Computed values

In4SeS in Pm by HSEsol => density of states within about 0.4 eV of the Fermi level 0.203 states/eV per atom, energy of mixing from In2Se and In2S in the Cmcm structure 5.654 meV/atom
γ-Ni31Si12, v_Ni[0] center (site 8 of 8), 43-site supercell by LDA => density of states within about 0.4 eV of the Fermi level 0.702 states/eV per atom